Relaxed structures from a DFT study of the reaction O-H* + O-Zr(NMe2)3* → (O)2Zr(NMe2)2* + HNMe2 (later ligand exchange; following O-H* + Zr(NMe2)4 → O-Zr(NMe2)3* + HNMe2; the grafted Zr is bonded to two O and one OH of the surface) on hydroxylated monoclinic HfO2(001), with 7.6 bridging OH per nm²

They can include metastable forms, forms that only their symmetry keeps from distorting, and reference structures, such as a clean host or a free molecule. Many lattices were held, and may come from another functional. Learned potentials proposed many of the starting structures, and made any amorphous part.

A slab (6 C, 33 H, 32 Hf, 3 N, 72 O and 1 Zr atoms), relaxed in r2SCAN+rVV10 with the first 36 atoms held:
147
Lattice="10.179 0 0 0 10.3684 0 0 0 27.5" pbc="T T F"
H 3.292 1.962 6
H 8.381 1.962 6.001
H 3.289 7.146 6
H 8.379 7.145 6
O 3.831 1.323 6.473
O 8.92 1.323 6.473
O 3.829 6.508 6.472
O 8.919 6.507 6.472
H 0.565 0.193 6.641
H 5.654 0.192 6.641
H 0.564 5.377 6.64
H 5.653 5.374 6.643
O 4.339 3.886 6.775
O 9.429 3.885 6.775
O 4.34 9.069 6.774
O 9.429 9.069 6.774
O 1.188 0.791 7.1
O 6.277 0.791 7.099
O 1.187 5.975 7.099
O 6.276 5.973 7.1
Hf 2.993 4.966 7.691
Hf 8.083 4.966 7.691
Hf 2.994 10.15 7.691
Hf 8.083 10.15 7.691
Hf 5.069 2.405 7.925
Hf 10.159 2.406 7.924
Hf 5.069 7.59 7.924
Hf 10.158 7.59 7.924
O 1.733 3.438 8.218
O 6.823 3.437 8.218
O 1.733 8.621 8.218
O 6.823 8.621 8.218
O 3.591 1.225 9.029
O 8.681 1.225 9.029
O 3.591 6.409 9.028
O 8.681 6.409 9.028
O 4.036 3.889 9.31
O 9.12 3.888 9.313
O 4.033 9.071 9.301
O 9.123 9.07 9.302
O 0.814 1.645 9.825
O 5.899 1.652 9.83
O 0.811 6.826 9.828
O 5.901 6.832 9.838
Hf 2.464 2.771 10.194
Hf 7.545 2.781 10.203
Hf 2.463 7.952 10.189
Hf 7.556 7.956 10.197
Hf 4.694 0.218 10.644
Hf 9.783 0.219 10.646
Hf 4.712 5.395 10.663
Hf 9.783 5.403 10.655
O 1.298 4.265 10.935
O 1.29 9.439 10.931
O 6.389 9.451 10.926
O 6.398 4.268 10.96
O 3.126 1.325 11.583
O 8.212 1.333 11.593
O 3.131 6.511 11.597
O 8.216 6.51 11.605
O 3.612 9.024 11.848
O 3.62 3.835 11.87
O 8.71 3.85 11.886
O 8.709 9.014 11.858
O 0.351 0.904 12.51
O 5.445 0.897 12.519
O 0.362 6.086 12.526
O 5.443 6.07 12.554
Hf 2.048 4.943 12.8
Hf 2.042 10.134 12.793
Hf 7.142 10.129 12.796
Hf 7.172 4.962 12.865
Hf 4.269 7.589 13.24
Hf 4.296 2.395 13.26
Hf 9.351 2.4 13.266
Hf 9.353 7.564 13.273
O 0.868 3.485 13.589
O 5.972 3.497 13.615
O 0.849 8.682 13.626
O 5.937 8.682 13.589
O 2.725 1.263 14.132
O 7.779 1.281 14.155
O 2.686 6.464 14.17
O 7.805 6.487 14.19
O 3.171 3.94 14.432
O 3.158 9.125 14.4
O 8.247 9.131 14.397
O 8.294 3.969 14.503
O 10.097 1.681 15.183
O 4.933 6.975 15.246
O 4.992 1.769 15.257
O 10.087 6.936 15.287
Hf 1.621 2.752 15.482
Hf 6.78 2.777 15.526
Hf 1.666 7.942 15.491
Hf 6.747 7.918 15.498
Hf 3.742 0.218 15.748
Hf 3.765 5.398 15.731
Hf 8.818 0.191 15.753
Hf 8.909 5.411 16.032
O 5.549 4.424 16.275
O 0.493 9.594 16.288
O 5.552 9.581 16.303
O 0.497 4.214 16.362
H 6.19 5.114 16.618
O 2.399 1.297 16.685
O 7.474 1.263 16.693
O 2.344 6.39 16.744
O 7.287 6.401 16.678
H 1.114 10.237 16.698
H 6.183 10.204 16.726
O 2.912 8.988 16.943
O 7.999 8.975 16.924
O 2.964 3.833 17.024
O 7.942 3.786 17.044
H 3.528 3.155 17.415
H 8.539 8.334 17.393
H 3.526 8.379 17.368
H 8.434 3.089 17.491
H 10.137 2.05 17.744
H 0.457 7.922 17.937
Zr 1.402 4.902 18.2
N 9.673 6.025 18.262
C 10.067 7.375 18.69
C 0.095 2.039 18.831
H 4.389 6.986 19.004
H 9.191 7.987 18.965
H 0.679 1.136 19.074
H 8.45 4.521 19.15
H 9.281 1.923 19.301
N 0.755 3.247 19.275
C 8.728 5.56 19.298
H 7.81 6.165 19.265
H 2.754 7.649 19.251
H 4.798 4.623 19.483
N 2.893 5.565 19.522
C 3.459 6.892 19.604
H 0.495 7.348 19.612
H 3.443 3.574 19.957
C 3.841 4.591 20.035
H 9.17 5.662 20.301
H 3.737 7.152 20.638
C 0.867 3.226 20.725
H 1.448 2.358 21.076
H 1.349 4.134 21.095
H 4.078 4.77 21.096
H 10.05 3.159 21.192

A slab (6 C, 33 H, 32 Hf, 3 N, 72 O and 1 Zr atoms), relaxed in r2SCAN+rVV10 with the first 36 atoms held:
147
Lattice="10.179 0 0 0 10.3684 0 0 0 27.5" pbc="T T F"
H 3.292 1.962 6
H 8.381 1.962 6.001
H 3.289 7.146 6
H 8.379 7.145 6
O 3.831 1.323 6.473
O 8.92 1.323 6.473
O 3.829 6.508 6.472
O 8.919 6.507 6.472
H 0.565 0.193 6.641
H 5.654 0.192 6.641
H 0.564 5.377 6.64
H 5.653 5.374 6.643
O 4.339 3.886 6.775
O 9.429 3.885 6.775
O 4.34 9.069 6.774
O 9.429 9.069 6.774
O 1.188 0.791 7.1
O 6.277 0.791 7.099
O 1.187 5.975 7.099
O 6.276 5.973 7.1
Hf 2.993 4.966 7.691
Hf 8.083 4.966 7.691
Hf 2.994 10.15 7.691
Hf 8.083 10.15 7.691
Hf 5.069 2.405 7.925
Hf 10.159 2.406 7.924
Hf 5.069 7.59 7.924
Hf 10.158 7.59 7.924
O 1.733 3.438 8.218
O 6.823 3.437 8.218
O 1.733 8.621 8.218
O 6.823 8.621 8.218
O 3.591 1.225 9.029
O 8.681 1.225 9.029
O 3.591 6.409 9.028
O 8.681 6.409 9.028
O 4.036 3.889 9.309
O 9.121 3.888 9.312
O 4.032 9.071 9.302
O 9.124 9.07 9.303
O 0.815 1.643 9.826
O 5.897 1.654 9.831
O 0.812 6.826 9.828
O 5.899 6.835 9.84
Hf 2.464 2.771 10.194
Hf 7.546 2.781 10.203
Hf 2.463 7.952 10.189
Hf 7.557 7.955 10.196
Hf 4.695 0.217 10.644
Hf 9.783 0.218 10.647
Hf 4.712 5.395 10.662
Hf 9.782 5.403 10.654
O 1.297 4.263 10.935
O 1.288 9.435 10.938
O 6.392 9.452 10.923
O 6.403 4.275 10.953
O 3.125 1.325 11.587
O 8.214 1.332 11.592
O 3.132 6.512 11.595
O 8.215 6.508 11.605
O 3.619 3.834 11.865
O 8.712 3.849 11.885
O 3.611 9.027 11.851
O 8.71 9.009 11.859
O 0.351 0.902 12.514
O 5.446 0.892 12.517
O 0.362 6.087 12.526
O 5.439 6.066 12.557
Hf 2.048 4.944 12.797
Hf 2.038 10.13 12.801
Hf 7.146 10.129 12.794
Hf 7.172 4.963 12.862
Hf 4.274 7.594 13.24
Hf 4.29 2.388 13.254
Hf 9.358 2.404 13.266
Hf 9.35 7.561 13.279
O 0.871 3.488 13.594
O 5.976 3.483 13.591
O 0.844 8.682 13.64
O 5.941 8.685 13.586
O 2.719 1.259 14.139
O 7.788 1.28 14.153
O 2.689 6.465 14.163
O 7.798 6.488 14.189
O 3.174 3.934 14.425
O 3.155 9.122 14.409
O 8.252 9.133 14.398
O 8.297 3.969 14.499
O 10.108 1.687 15.195
O 4.991 1.763 15.246
O 4.941 6.987 15.241
O 10.087 6.922 15.303
Hf 1.624 2.763 15.495
Hf 6.775 2.773 15.501
Hf 1.665 7.935 15.5
Hf 6.755 7.923 15.5
Hf 3.784 5.399 15.704
Hf 3.739 0.22 15.755
Hf 8.82 0.201 15.752
Hf 8.909 5.388 16.044
O 5.573 4.443 16.218
O 0.478 9.575 16.308
O 5.544 9.585 16.302
O 0.509 4.225 16.368
H 6.208 5.123 16.586
O 2.429 1.334 16.704
O 7.482 1.277 16.693
O 2.363 6.381 16.733
O 7.309 6.421 16.693
H 6.178 10.201 16.728
H 1.096 10.191 16.753
O 7.978 9.008 16.918
O 7.902 3.782 17.028
O 3.022 3.881 17.031
O 2.891 8.995 16.951
H 3.515 3.146 17.414
H 8.499 8.399 17.447
H 8.298 3.059 17.523
H 3.458 8.398 17.451
H 0.104 7.869 17.972
H 9.887 2.37 18.094
Zr 1.449 4.942 18.197
N 9.623 5.862 18.314
H 4.328 6.587 18.379
C 9.767 7.263 18.724
H 0.813 1.178 18.777
H 8.778 7.703 18.937
C 0.293 2.125 18.988
H 7.705 5.586 19.182
N 1.233 3.186 19.295
H 8.752 4.159 19.268
C 8.74 5.245 19.324
C 3.943 6.651 19.405
N 2.699 5.939 19.542
H 0.156 7.365 19.662
H 3.845 7.722 19.66
H 2.75 1.821 19.843
H 9.767 1.943 19.817
H 4.73 6.241 20.061
C 2.216 2.699 20.246
H 9.064 5.527 20.337
H 2.953 3.472 20.474
C 2.223 5.998 20.912
H 1.291 5.428 21.028
H 1.746 2.381 21.191
H 2.022 7.034 21.233
H 2.952 5.574 21.624

A slab (6 C, 33 H, 32 Hf, 3 N, 72 O and 1 Zr atoms), relaxed in r2SCAN+rVV10 with the first 36 atoms held:
147
Lattice="10.179 0 0 0 10.3684 0 0 0 27.5" pbc="T T F"
H 3.292 1.962 6
H 8.381 1.962 6.001
H 3.289 7.146 6
H 8.379 7.145 6
O 3.831 1.323 6.473
O 8.92 1.324 6.473
O 3.829 6.508 6.472
O 8.919 6.507 6.472
H 0.565 0.193 6.641
H 5.654 0.192 6.641
H 0.564 5.377 6.64
H 5.653 5.374 6.643
O 4.339 3.886 6.775
O 9.429 3.885 6.775
O 4.34 9.07 6.774
O 9.429 9.07 6.774
O 1.188 0.791 7.1
O 6.277 0.791 7.099
O 1.187 5.975 7.099
O 6.276 5.973 7.1
Hf 2.993 4.966 7.691
Hf 8.083 4.966 7.691
Hf 2.994 10.15 7.691
Hf 8.083 10.15 7.691
Hf 5.069 2.406 7.925
Hf 10.158 2.406 7.924
Hf 5.069 7.59 7.924
Hf 10.158 7.59 7.924
O 1.733 3.438 8.218
O 6.823 3.437 8.218
O 1.733 8.621 8.218
O 6.823 8.621 8.218
O 3.591 1.225 9.029
O 8.681 1.225 9.029
O 3.592 6.409 9.028
O 8.681 6.409 9.028
O 4.034 3.886 9.303
O 9.122 3.887 9.303
O 4.032 9.072 9.312
O 9.126 9.073 9.308
O 5.901 1.642 9.829
O 0.809 1.652 9.84
O 0.808 6.839 9.832
O 5.904 6.827 9.826
Hf 2.468 2.772 10.197
Hf 7.552 2.768 10.19
Hf 2.456 7.966 10.202
Hf 7.554 7.956 10.193
Hf 4.694 5.403 10.647
Hf 9.785 5.402 10.644
Hf 4.692 0.218 10.654
Hf 9.801 0.211 10.662
O 1.303 4.269 10.923
O 6.377 4.251 10.938
O 6.386 9.449 10.934
O 1.314 9.46 10.951
O 3.126 1.324 11.605
O 8.221 1.328 11.596
O 3.125 6.516 11.592
O 8.215 6.51 11.586
O 3.62 3.825 11.859
O 8.701 3.843 11.851
O 3.623 9.033 11.884
O 8.709 9.019 11.865
O 5.452 0.903 12.527
O 0.355 6.075 12.518
O 5.439 6.086 12.514
O 0.349 0.882 12.557
Hf 2.056 4.946 12.793
Hf 7.128 4.946 12.801
Hf 7.137 10.129 12.796
Hf 2.082 10.148 12.861
Hf 9.363 2.411 13.24
Hf 4.26 2.378 13.279
Hf 4.268 7.588 13.265
Hf 9.379 7.572 13.254
O 0.852 3.501 13.584
O 5.934 3.498 13.64
O 0.888 8.666 13.588
O 5.96 8.672 13.592
O 7.808 6.444 14.139
O 2.71 1.304 14.188
O 7.777 1.282 14.164
O 2.697 6.466 14.153
O 3.162 3.95 14.397
O 8.245 3.939 14.408
O 8.264 9.119 14.425
O 3.206 9.155 14.497
O 10.029 1.805 15.24
O 5.017 6.874 15.194
O 10.08 6.949 15.245
O 4.997 1.741 15.305
Hf 1.665 2.742 15.499
Hf 6.754 2.753 15.499
Hf 6.712 7.95 15.495
Hf 1.685 7.957 15.5
Hf 8.871 0.217 15.704
Hf 3.73 5.387 15.752
Hf 8.828 5.406 15.754
Hf 3.818 0.206 16.04
O 0.483 9.629 16.213
O 0.455 4.404 16.301
O 5.568 4.396 16.306
O 5.599 9.416 16.364
H 1.117 10.311 16.578
O 2.217 1.238 16.69
O 7.453 1.202 16.737
H 1.089 5.024 16.722
H 6.186 5.013 16.75
O 2.389 6.461 16.693
O 7.52 6.522 16.703
O 2.89 3.824 16.918
O 7.981 3.814 16.951
O 2.814 8.967 17.023
O 8.11 9.07 17.033
H 3.417 3.209 17.434
H 8.603 8.333 17.412
H 8.545 3.215 17.45
H 3.196 8.251 17.537
H 5.21 2.688 17.971
H 4.785 7.556 18.062
Zr 6.532 10.131 18.198
N 4.528 0.688 18.314
H 9.42 1.411 18.422
C 4.687 2.088 18.721
H 5.877 6.363 18.766
H 3.703 2.54 18.932
C 5.354 7.312 18.966
H 2.597 0.439 19.158
C 3.627 0.089 19.317
N 6.292 8.371 19.285
H 3.629 9.371 19.272
C 9.011 1.48 19.438
N 7.772 0.756 19.554
H 5.251 2.185 19.661
H 8.893 2.552 19.682
H 4.637 7.132 19.784
H 7.776 6.993 19.887
H 9.785 1.086 20.117
H 3.94 0.377 20.332
C 7.249 7.887 20.263
H 7.994 8.651 20.49
C 7.273 0.806 20.915
H 6.341 0.233 21.013
H 7.063 1.84 21.238
H 6.757 7.595 21.205
H 7.989 0.381 21.638

A slab (6 C, 33 H, 32 Hf, 3 N, 72 O and 1 Zr atoms), relaxed in r2SCAN+rVV10 with the first 36 atoms held:
147
Lattice="10.179 0 0 0 10.3684 0 0 0 27.5" pbc="T T F"
H 3.292 1.962 6
H 8.381 1.962 6.001
H 3.289 7.146 6
H 8.379 7.145 6
O 3.831 1.323 6.473
O 8.92 1.323 6.473
O 3.829 6.508 6.472
O 8.919 6.507 6.472
H 0.565 0.193 6.641
H 5.654 0.192 6.641
H 0.564 5.377 6.64
H 5.653 5.374 6.643
O 4.339 3.886 6.775
O 9.429 3.885 6.775
O 4.34 9.069 6.774
O 9.429 9.069 6.774
O 1.188 0.791 7.1
O 6.277 0.791 7.099
O 1.187 5.975 7.099
O 6.276 5.973 7.1
Hf 2.993 4.966 7.691
Hf 8.083 4.966 7.691
Hf 2.994 10.15 7.691
Hf 8.083 10.15 7.691
Hf 5.069 2.405 7.925
Hf 10.159 2.406 7.924
Hf 5.069 7.59 7.924
Hf 10.158 7.59 7.924
O 1.733 3.438 8.218
O 6.823 3.437 8.218
O 1.733 8.621 8.218
O 6.823 8.621 8.218
O 3.591 1.225 9.029
O 8.681 1.225 9.029
O 3.591 6.409 9.028
O 8.681 6.409 9.028
O 4.036 3.889 9.309
O 9.121 3.888 9.313
O 4.033 9.071 9.303
O 9.124 9.07 9.303
O 0.816 1.642 9.825
O 5.897 1.655 9.832
O 0.812 6.825 9.828
O 5.899 6.836 9.84
Hf 2.465 2.771 10.194
Hf 7.545 2.782 10.203
Hf 2.463 7.952 10.189
Hf 7.557 7.956 10.196
Hf 4.695 0.217 10.644
Hf 9.784 0.218 10.646
Hf 4.712 5.395 10.661
Hf 9.782 5.403 10.654
O 1.297 4.264 10.935
O 1.289 9.436 10.938
O 6.393 9.453 10.922
O 6.403 4.276 10.951
O 3.126 1.325 11.587
O 8.214 1.332 11.592
O 3.132 6.512 11.596
O 8.216 6.508 11.605
O 3.62 3.835 11.866
O 8.712 3.849 11.885
O 3.612 9.028 11.852
O 8.709 9.009 11.859
O 0.35 0.901 12.514
O 5.446 0.893 12.517
O 0.362 6.086 12.527
O 5.439 6.066 12.557
Hf 2.048 4.944 12.796
Hf 2.038 10.129 12.801
Hf 7.146 10.13 12.793
Hf 7.172 4.964 12.862
Hf 4.274 7.594 13.24
Hf 4.29 2.388 13.254
Hf 9.358 2.404 13.265
Hf 9.349 7.561 13.278
O 0.871 3.487 13.592
O 5.977 3.482 13.59
O 0.845 8.68 13.639
O 5.942 8.685 13.584
O 2.719 1.259 14.139
O 7.787 1.282 14.153
O 2.688 6.465 14.164
O 7.797 6.489 14.186
O 3.174 3.934 14.425
O 3.155 9.122 14.409
O 8.252 9.134 14.398
O 8.296 3.97 14.498
O 10.107 1.688 15.194
O 4.991 1.764 15.245
O 4.941 6.988 15.24
O 10.087 6.922 15.303
Hf 1.624 2.762 15.494
Hf 6.775 2.773 15.501
Hf 1.664 7.936 15.499
Hf 6.755 7.925 15.499
Hf 3.781 5.401 15.704
Hf 3.739 0.22 15.754
Hf 8.819 0.203 15.753
Hf 8.91 5.388 16.042
O 5.573 4.444 16.214
O 0.478 9.578 16.306
O 5.544 9.587 16.302
O 0.512 4.229 16.364
H 6.207 5.125 16.582
O 2.429 1.334 16.703
O 7.477 1.276 16.694
O 2.362 6.383 16.736
O 7.309 6.422 16.69
H 1.096 10.195 16.749
H 6.178 10.206 16.725
O 7.978 9.009 16.919
O 7.904 3.781 17.026
O 3.022 3.882 17.032
O 2.891 8.996 16.951
H 3.52 3.147 17.411
H 3.46 8.398 17.445
H 8.51 8.391 17.428
H 8.289 3.064 17.538
H 0.125 7.867 17.957
H 9.878 2.357 18.064
Zr 1.443 4.938 18.198
N 9.622 5.868 18.311
H 4.332 6.585 18.409
C 9.784 7.27 18.713
H 0.796 1.168 18.768
H 8.802 7.723 18.927
C 0.27 2.116 18.968
H 7.693 5.627 19.162
N 1.204 3.178 19.286
H 8.72 4.187 19.275
C 8.722 5.274 19.319
C 3.92 6.668 19.422
N 2.686 5.936 19.547
H 0.175 7.371 19.649
H 3.795 7.743 19.649
H 9.732 1.933 19.786
H 2.692 1.803 19.891
H 4.696 6.289 20.109
C 2.162 2.697 20.265
H 9.039 5.562 20.332
H 2.906 3.463 20.491
C 2.188 5.994 20.908
H 1.257 5.42 21.008
H 1.67 2.407 21.208
H 1.977 7.03 21.225
H 2.905 5.574 21.633

A slab (6 C, 33 H, 32 Hf, 3 N, 72 O and 1 Zr atoms), relaxed in r2SCAN+rVV10 with the first 36 atoms held:
147
Lattice="10.179 0 0 0 10.3684 0 0 0 27.5" pbc="T T F"
H 3.292 1.962 6
H 8.381 1.962 6.001
H 3.289 7.146 6
H 8.379 7.145 6
O 3.831 1.323 6.473
O 8.92 1.323 6.473
O 3.829 6.508 6.472
O 8.919 6.507 6.472
H 0.565 0.193 6.641
H 5.654 0.192 6.641
H 0.564 5.377 6.64
H 5.653 5.374 6.643
O 4.339 3.886 6.775
O 9.429 3.885 6.775
O 4.34 9.069 6.774
O 9.429 9.069 6.774
O 1.188 0.791 7.1
O 6.277 0.791 7.099
O 1.187 5.975 7.099
O 6.276 5.973 7.1
Hf 2.993 4.966 7.691
Hf 8.083 4.966 7.691
Hf 2.994 10.15 7.691
Hf 8.083 10.15 7.691
Hf 5.069 2.405 7.925
Hf 10.159 2.406 7.924
Hf 5.069 7.59 7.924
Hf 10.158 7.59 7.924
O 1.733 3.438 8.218
O 6.823 3.437 8.218
O 1.733 8.621 8.218
O 6.823 8.621 8.218
O 3.591 1.225 9.029
O 8.681 1.225 9.029
O 3.591 6.409 9.028
O 8.681 6.409 9.028
O 4.036 3.889 9.309
O 9.121 3.888 9.313
O 4.033 9.071 9.302
O 9.124 9.07 9.303
O 0.815 1.643 9.827
O 5.897 1.655 9.833
O 0.812 6.825 9.829
O 5.899 6.836 9.841
Hf 2.465 2.771 10.193
Hf 7.546 2.781 10.202
Hf 2.463 7.952 10.189
Hf 7.557 7.955 10.196
Hf 4.695 0.217 10.644
Hf 9.784 0.218 10.646
Hf 4.712 5.394 10.662
Hf 9.782 5.403 10.654
O 1.296 4.264 10.934
O 1.287 9.434 10.939
O 6.393 9.452 10.923
O 6.403 4.276 10.952
O 3.126 1.324 11.586
O 8.214 1.331 11.591
O 3.132 6.512 11.597
O 8.216 6.508 11.606
O 3.619 3.834 11.863
O 8.712 3.849 11.884
O 3.612 9.027 11.851
O 8.711 9.009 11.861
O 0.35 0.901 12.514
O 5.445 0.89 12.517
O 0.362 6.087 12.528
O 5.439 6.065 12.558
Hf 2.048 4.944 12.796
Hf 2.038 10.129 12.801
Hf 7.146 10.129 12.794
Hf 7.173 4.964 12.862
Hf 4.274 7.594 13.241
Hf 4.29 2.387 13.252
Hf 9.357 2.403 13.264
Hf 9.351 7.561 13.28
O 0.871 3.487 13.589
O 5.977 3.481 13.587
O 0.843 8.683 13.644
O 5.942 8.684 13.585
O 2.72 1.258 14.136
O 7.787 1.28 14.151
O 2.687 6.465 14.166
O 7.8 6.487 14.19
O 3.175 3.935 14.422
O 3.155 9.122 14.408
O 8.252 9.132 14.398
O 8.296 3.968 14.496
O 10.107 1.687 15.192
O 4.992 1.764 15.243
O 4.94 6.989 15.24
O 10.088 6.924 15.308
Hf 1.622 2.765 15.491
Hf 6.775 2.773 15.498
Hf 1.665 7.936 15.501
Hf 6.755 7.924 15.501
Hf 3.784 5.399 15.703
Hf 3.739 0.221 15.752
Hf 8.82 0.201 15.751
Hf 8.908 5.389 16.043
O 5.575 4.445 16.21
O 0.477 9.578 16.307
O 5.543 9.587 16.302
O 0.508 4.228 16.36
H 6.208 5.126 16.579
O 2.433 1.338 16.7
O 7.48 1.277 16.691
O 2.371 6.384 16.744
O 7.307 6.422 16.692
H 1.096 10.195 16.75
H 6.178 10.207 16.723
O 2.889 9 16.949
O 7.979 9.009 16.916
O 7.901 3.78 17.023
O 3.026 3.884 17.029
H 3.512 3.138 17.402
H 8.495 8.4 17.45
H 8.29 3.06 17.527
H 3.453 8.407 17.454
H 0.09 7.864 17.966
H 9.866 2.361 18.1
Zr 1.448 4.94 18.194
N 9.617 5.855 18.306
H 4.243 6.732 18.47
H 0.817 1.166 18.738
C 9.754 7.256 18.716
H 8.762 7.69 18.929
C 0.297 2.108 18.974
H 7.701 5.568 19.174
N 1.241 3.168 19.27
H 8.756 4.148 19.266
C 8.738 5.234 19.317
C 3.812 6.784 19.478
N 2.631 5.963 19.582
H 2.783 1.804 19.743
H 0.142 7.359 19.654
H 3.606 7.845 19.707
H 9.795 1.912 19.819
C 2.258 2.671 20.179
H 4.602 6.458 20.175
H 9.059 5.523 20.329
H 2.997 3.445 20.397
H 1.26 5.309 21.046
C 2.145 5.949 20.95
H 1.821 2.335 21.133
H 1.867 6.959 21.296
H 2.903 5.565 21.653

A slab (6 C, 33 H, 32 Hf, 3 N, 72 O and 1 Zr atoms), relaxed in r2SCAN+rVV10 with the first 36 atoms held:
147
Lattice="10.179 0 0 0 10.3684 0 0 0 27.5" pbc="T T F"
H 3.292 1.962 6
H 8.381 1.962 6.001
H 3.289 7.146 6
H 8.379 7.145 6
O 3.831 1.323 6.473
O 8.92 1.323 6.473
O 3.829 6.508 6.472
O 8.919 6.507 6.472
H 0.565 0.193 6.641
H 5.654 0.192 6.641
H 0.564 5.377 6.64
H 5.653 5.374 6.643
O 4.339 3.886 6.775
O 9.429 3.885 6.775
O 4.34 9.069 6.774
O 9.429 9.069 6.774
O 1.188 0.791 7.1
O 6.277 0.791 7.099
O 1.187 5.975 7.099
O 6.276 5.973 7.1
Hf 2.993 4.966 7.691
Hf 8.083 4.966 7.691
Hf 2.994 10.15 7.691
Hf 8.083 10.15 7.691
Hf 5.069 2.405 7.925
Hf 10.159 2.406 7.924
Hf 5.069 7.59 7.924
Hf 10.158 7.59 7.924
O 1.733 3.438 8.218
O 6.823 3.437 8.218
O 1.733 8.621 8.218
O 6.823 8.621 8.218
O 3.591 1.225 9.029
O 8.681 1.225 9.029
O 3.591 6.409 9.028
O 8.681 6.409 9.028
O 4.037 3.891 9.303
O 9.12 3.887 9.312
O 4.031 9.07 9.303
O 9.125 9.07 9.301
O 0.818 1.638 9.818
O 5.895 1.657 9.836
O 0.814 6.821 9.825
O 5.898 6.839 9.842
Hf 2.466 2.771 10.188
Hf 7.546 2.781 10.206
Hf 2.461 7.952 10.192
Hf 7.559 7.956 10.196
Hf 4.697 0.212 10.643
Hf 9.783 0.222 10.646
Hf 4.713 5.394 10.661
Hf 9.777 5.403 10.655
O 1.286 4.254 10.938
O 6.406 4.282 10.947
O 1.286 9.434 10.941
O 6.396 9.454 10.918
O 3.127 1.323 11.584
O 8.215 1.331 11.593
O 3.13 6.511 11.602
O 8.21 6.509 11.609
O 3.618 3.83 11.84
O 8.713 3.851 11.889
O 3.609 9.022 11.856
O 8.714 9.01 11.858
O 0.363 0.924 12.5
O 5.441 0.876 12.518
O 0.367 6.104 12.514
O 5.429 6.055 12.57
Hf 2.05 4.953 12.782
Hf 2.041 10.14 12.796
Hf 7.147 10.128 12.791
Hf 7.171 4.96 12.865
Hf 4.293 2.388 13.236
Hf 9.363 2.406 13.279
Hf 4.27 7.589 13.258
Hf 9.348 7.561 13.28
O 0.852 3.535 13.629
O 5.987 3.462 13.569
O 0.836 8.7 13.648
O 5.942 8.674 13.579
O 2.719 1.275 14.14
O 7.783 1.279 14.15
O 2.667 6.464 14.188
O 7.801 6.484 14.198
O 3.194 3.939 14.36
O 3.152 9.14 14.411
O 8.246 9.129 14.395
O 8.286 3.964 14.505
O 10.119 1.672 15.174
O 4.98 1.774 15.244
O 10.108 6.905 15.297
O 4.916 7.011 15.264
Hf 1.652 2.794 15.493
Hf 6.763 2.777 15.504
Hf 6.738 7.927 15.499
Hf 1.657 7.969 15.496
Hf 8.826 0.204 15.739
Hf 3.765 5.351 15.7
Hf 3.728 0.24 15.756
Hf 8.893 5.393 16.039
O 5.584 4.482 16.155
O 0.481 9.589 16.316
O 5.54 9.604 16.292
O 0.38 4.107 16.445
H 6.212 5.176 16.519
O 2.329 1.271 16.697
O 7.505 1.292 16.693
O 7.301 6.426 16.702
H 6.178 10.218 16.714
H 1.112 10.265 16.667
O 2.37 6.443 16.795
O 2.914 3.913 16.905
O 7.971 9.011 16.913
O 2.917 9.007 16.959
O 7.845 3.806 17.056
H 3.545 8.378 17.328
H 8.343 3.075 17.433
H 8.459 8.398 17.468
H 0.079 7.965 17.946
Zr 1.576 4.95 18.023
H 9.875 1.968 18.12
N 9.74 5.918 18.208
H 2.03 2.227 18.273
H 4.226 5.626 18.677
C 9.817 7.295 18.688
N 1.466 2.668 19.018
H 8.816 7.666 18.97
C 0.237 1.861 19.064
H 9.12 4.088 19.112
H 0.467 0.798 19.213
C 9.019 5.166 19.248
H 7.944 5.389 19.219
H 0.253 7.379 19.598
C 3.858 5.86 19.685
N 2.434 5.6 19.821
H 9.77 2.193 19.881
H 4.107 6.916 19.887
H 3.191 3.006 20.175
C 2.225 2.509 20.268
H 9.391 5.421 20.252
H 4.457 5.242 20.377
H 2.384 1.447 20.498
H 1.679 2.969 21.095
C 2.02 5.826 21.182
H 0.961 5.59 21.319
H 2.168 6.875 21.489
H 2.594 5.206 21.894
